Calculated properties

Crystal  Symmetry  Functional  Band-gap shift per unit pressure [meV/GPa]  Calculated ∂Eg/∂(ln V) [eV]  Calculated change in the smallest direct energy gap per unit volumetric strain [eV]  Relative change in magnetic moment per unit volumetric strain, (dM/M)/(dV/V)  Hydrostatic bulk modulus [GPa]
MnCr2Se3S  Cm  r²SCAN  -7.4  0.47  0.73  0.35  63.1